Calculated properties

HfAgZn (space group P4/nmm) / revTPSS / electronic density of states near the Fermi level (within about 0.2 eV): 0.502 states/eV per atom